When amorphous Ge-Te-Si-Sb (31 at.% Te, 13 at.% Si and 9 at.% Sb, balance Ge) is calculated with r2SCAN with HSE06's shift (remark: a learned potential made the glass; this method failed a lab check: Tauc gap, between like materials), the calculated optical band gap (Tauc) is 0.450 eV.

We ran r2SCAN with HSE06's shift on amorphous S-Ge-Te-As (30 at.% Ge, 28 at.% Te and 7 at.% As, balance S) (remark: a learned potential made the glass; this method failed a lab check: Tauc gap, between like materials) and found that its calculated optical band gap (Tauc) is 1.033 eV.

We ran r2SCAN with HSE06's shift on amorphous Te-Ge-Ag (23 at.% Ge and 7 at.% Ag, balance Te) (remark: a learned potential made the glass; this method failed a lab check: Tauc gap, between like materials) and found that its calculated optical band gap (Tauc) is 0.437 eV.

We ran r2SCAN with HSE06's shift on amorphous lead zirconium aluminum oxide (Zr/(Pb+Zr+Al) = 0.34, Al/(Pb+Zr+Al) = 0.3) (remark: a learned potential made the glass) and found that its calculated optical band gap (Tauc) is 3.383 eV and its refractive index (633 nm) is 2.136.

We ran r2SCAN with HSE06's shift on amorphous hafnium strontium silicon oxide (Sr/(Hf+Sr+Si) = 0.15, Si/(Hf+Sr+Si) = 0.12) (remark: a learned potential made the glass) and found that its calculated optical band gap (Tauc) is 5.637 eV and its refractive index (633 nm) is 1.964.

When amorphous hafnium barium aluminum oxide (Ba/(Hf+Ba+Al) = 0.22, Al/(Hf+Ba+Al) = 0.12) is calculated with r2SCAN with HSE06's shift (remark: a learned potential made the glass), the calculated optical band gap (Tauc) is 5.664 eV and the refractive index (633 nm) is 1.934.

We ran r2SCAN with HSE06's shift on amorphous Ge27Te40Se33 (remark: a learned potential made the glass; this method failed a lab check: Tauc gap, between like materials) and found that its calculated optical band gap (Tauc) is 0.910 eV.

When amorphous LaSiAlON (16.6 at.% La, 13.7 at.% Si, 12.4 at.% Al, 30.4 at.% O and 26.9 at.% N) is calculated with r2SCAN with HSE06's shift (remark: a learned potential made the glass), the calculated optical band gap (Tauc) is 3.953 eV and the refractive index (633 nm) is 2.062.

When amorphous Se-As-Te-S (17 at.% As, 13 at.% Te and 12 at.% S, balance Se) is calculated with r2SCAN with HSE06's shift (remark: a learned potential made the glass; this method failed a lab check: Tauc gap, between like materials), the calculated optical band gap (Tauc) is 1.301 eV.

When amorphous Se-S-In (27 at.% S and 6 at.% In, balance Se) is calculated with r2SCAN with HSE06's shift (remark: a learned potential made the glass; this method failed a lab check: Tauc gap, between like materials), the calculated optical band gap (Tauc) is 1.509 eV.

We ran r2SCAN with HSE06's shift on amorphous SiAlZrON (25 at.% Si, 8.6 at.% Al, 3.7 at.% Zr, 47 at.% O and 15.7 at.% N) (remark: a learned potential made the glass) and found that its calculated optical band gap (Tauc) is 3.931 eV and its refractive index (633 nm) is 1.736.

We ran r2SCAN with HSE06's shift on amorphous AlHfON (19 at.% Al, 19 at.% Hf, 53.4 at.% O and 8.7 at.% N) (remark: a learned potential made the glass) and found that its calculated optical band gap (Tauc) is 4.576 eV and its refractive index (633 nm) is 2.008.

We ran r2SCAN with HSE06's shift on amorphous Sn37Zn32Al31 oxide (remark: a learned potential made the glass) and found that its calculated optical band gap (Tauc) is 2.893 eV and its refractive index (633 nm) is 1.927.

We ran r2SCAN with HSE06's shift on amorphous zirconium tantalum oxide (Ta/(Zr+Ta) = 0.4) (remark: a learned potential made the glass) and found that its calculated optical band gap (Tauc) is 4.789 eV and its refractive index (633 nm) is 2.186.

We ran r2SCAN with HSE06's shift on amorphous SiBON (37.5 at.% Si, 2 at.% B, 25.4 at.% O and 35.1 at.% N) (remark: a learned potential made the glass) and found that its calculated optical band gap (Tauc) is 5.287 eV and its refractive index (633 nm) is 1.807.

We ran r2SCAN with HSE06's shift on amorphous hafnium aluminum zirconium lutetium oxide (Al/(Hf+Al+Zr+Lu) = 0.16, Zr/(Hf+Al+Zr+Lu) = 0.12, Lu/(Hf+Al+Zr+Lu) = 0.06) (remark: a learned potential made the glass) and found that its calculated optical band gap (Tauc) is 5.492 eV and its refractive index (633 nm) is 2.052.

When amorphous S-Sb (43 at.% Sb, balance S) is calculated with r2SCAN with HSE06's shift (remark: a learned potential made the glass; this method failed a lab check: Tauc gap, between like materials), the calculated optical band gap (Tauc) is 1.532 eV.

When amorphous Ge8Se92 is calculated with r2SCAN with HSE06's shift (remark: a learned potential made the glass; this method failed a lab check: Tauc gap, between like materials), the calculated optical band gap (Tauc) is 1.594 eV.

When amorphous titanium lanthanum barium zirconium oxide (La/(Ti+La+Ba+Zr) = 0.3, Ba/(Ti+La+Ba+Zr) = 0.12, Zr/(Ti+La+Ba+Zr) = 0.07) is calculated with r2SCAN with HSE06's shift (remark: a learned potential made the glass), the calculated optical band gap (Tauc) is 4.510 eV and the refractive index (633 nm) is 2.129.

When amorphous AlLaLuON (23.9 at.% Al, 14.3 at.% La, 3.8 at.% Lu, 48.2 at.% O and 9.9 at.% N) is calculated with r2SCAN with HSE06's shift (remark: a learned potential made the glass), the calculated optical band gap (Tauc) is 4.246 eV and the refractive index (633 nm) is 1.953.

We ran r2SCAN with HSE06's shift on amorphous Zr57Ti43 oxide (remark: a learned potential made the glass) and found that its calculated optical band gap (Tauc) is 4.197 eV and its refractive index (633 nm) is 2.325.

When amorphous SiSrON (32.1 at.% Si, 7.5 at.% Sr, 37.4 at.% O and 22.9 at.% N) is calculated with r2SCAN with HSE06's shift (remark: a learned potential made the glass), the calculated optical band gap (Tauc) is 5.381 eV and the refractive index (633 nm) is 1.725.

When amorphous Te-Sb-Ge (29 at.% Sb and 17 at.% Ge, balance Te) is calculated with r2SCAN with HSE06's shift (remark: a learned potential made the glass; this method failed a lab check: Tauc gap, between like materials), the calculated optical band gap (Tauc) is 0.491 eV.

We ran r2SCAN with HSE06's shift on amorphous Te-Ga-Ge (29 at.% Ga and 12 at.% Ge, balance Te) (remark: a learned potential made the glass; this method failed a lab check: Tauc gap, between like materials) and found that its calculated optical band gap (Tauc) is 0.885 eV.